Formula, Space group, Theory, Result
YScIn2N4, "Cm, No. 8", PBEsol, orientationally averaged effective hole mass (harmonic average) 0.555 m_0
ordered Mg0.5Hg0.5Te5, "C2/m, No. 12", MACE-MPA-0 (machine-learned potential), atomic volume 34 A^3/atom